Compound & Space group & System & Functional & Remark & E_vac − E_CBM [eV] \\
\hline
PdSeO3 & - & hydrogen incorporated on the oxygen sublattice (3-fold site) in a sheet, 1-in-18 replacement & HSE06 & doubtful: it relaxed to a cell whose proportions differ from the given one's by over 8% & 4.36 \\
NbOBr2 & - & indium incorporated on the niobium sublattice in a sheet, 1-in-8 replacement & PBEsol & - & 4.95 \\
In3P2As(100) slab & No. 5 & 12.6 Å thin film & r2SCAN+D3(BJ) & - & 3.98 \\
Ga3Al2N3P2(11-20) slab & No. 160 & 6.8 Å thin film & r2SCAN+SOC & - & 3.96 \\
KLi2Sb & - & (010) film, about 14 Å thick (on the ordered crystal's own axes) & HISS+SOC & - & 1.62 \\
NaAcTe2 & - & (11-20)-oriented film, ~9 Å thick ({110} of the parent cubic lattice), outermost Ac replaced by Bi & PBEsol & - & 3.90 \\
NaO(11-20) slab & No. 194 & 5.5 Å thin film & HISS & - & 1.09 \\
In2Ga2N3As(11-20) slab & No. 160 & 5.3 Å thin film & r2SCAN & - & 4.60 \\